Computed values

Q: What does HSE06 ΔSCF on r2SCAN+rVV10 geometries give for a C atom (in C11H20O2; bonded to 2 C and O) of reacted 2,2,6,6-tetramethyl-3,5-heptanedione (enol) (turned into C12H23O2 (with CH3 from the slab, on Si)) on a-SiO<sub>2</sub> with 2.1 OSiMe3/nm² and 2.1 OH/nm² (adsorbed at a surface density of 0.69 × 10¹⁴ per cm²) (remark: its lab check passed, but had no case like this; one small patch, and a learned potential made the glass; the surface is metastable, as it has a lower form; other products may be lower)?
A: The C 1s core-level binding energy (CLBE, from the surface's pre-adsorption vacuum level, aligned to one measured peak) is 290.63 eV.

Task: estimate the r2SCAN ΔSCF on r2SCAN+rVV10 geometries result for a C atom (bonded to 3 H and C; one of 3 alike) of intact adsorbed tBuNH2 on hydroxylated (-111) surface of monoclinic HfO<sub>2</sub> with 2.3 terminal and 2.3 bridging OH groups per nm² (adsorbed at a surface density of 0.76 × 10¹⁴ per cm²) (remark: its lab check passed, but had no case like this).
Answer: C 1s core-level binding energy (CLBE, from the surface's pre-adsorption vacuum level, aligned to one measured peak) 290.16 eV

Q: What does HSE06 ΔSCF on r2SCAN+rVV10 geometries give for a C atom (in C4H10AlO; bonded to 3 H and C; one of 2 alike) of the adsorbed product of the step O-H* + AlMe2(OiPr) → O-AlMe(OiPr)* + CH4 on amorphous Ta2O5 with 4.7 OH per nm² (coverage 0.79 per nm²) (remark: its lab check passed, but had no case like this; one small patch, and a learned potential made the glass; the surface is metastable, as it has a lower form; the product may have lower forms)?
A: The C 1s core-level binding energy (CLBE, from the surface's pre-adsorption vacuum level, aligned to one measured peak) is 289.35 eV.

Task: estimate the PBEsol ΔSCF on r2SCAN+rVV10 geometries result for a C atom (bonded to 3 H and C) of intact adsorbed (1,3-cyclohexadiene)(methylcyclopentadienyl)iridium on clean Cu(111) (adsorbed at a surface density of 0.67 × 10¹⁴ per cm²) (remark: its lab check passed, but had no case like this; partly dissociated, with a bond stretched by over 18%).
Answer: C 1s BE (vs. E<sub>F</sub>, one-point calibration to experiment) 284.68 eV